Simulation summary

| Crystal | Case | Method | Remark | Result |
|---|---|---|---|---|
| baddeleyite-type HfO$_2$ | nearest-neighbor $\mathrm{La_{Hf}}$–$\mathrm{Y_{Hf}}$ pair | HSE06 | shallow levels aren't counted | lowest stable charge -2 e |
| corundum (Al$_2$O$_3$) | nearest-neighbor $\mathrm{Ga_{Al}}$–$\mathrm{Si_{Al}}$ pair | HSE06 | - | net spin moment (charge +1) 0 μB; net spin moment (charge -1) 0 μB |